[r2SCAN meta-GGA] NbGaF6 (space group R-3, no. 148): strain at the best match to GaN(0001) that keeps its symmetry = 4.0 %, smallest cell that fits GaN(0001) within 2% = 158 Å², strain at the best simple match to GaN(0001) that keeps its symmetry = 4.0 %, strain at the best simple match to GaN(0001) = 4.0 %
[r2SCAN meta-GGA] Ga3Ba2Ge (space group P-6m2, no. 187): strain at the best match to GaN(0001) that keeps its symmetry = 15.9 %, smallest cell that fits GaN(0001) within 2% = 114 Å²